Calculated properties

Compound & Space group & System & Theory & Remark & Surface energy per unit area [J m⁻²] \\
\hline
MgAuBiTe3 & P21/m & (110) surface, 7.8 Å film & TM & doubtful: it includes the strain energy of another functional's geometry & 0.2 \\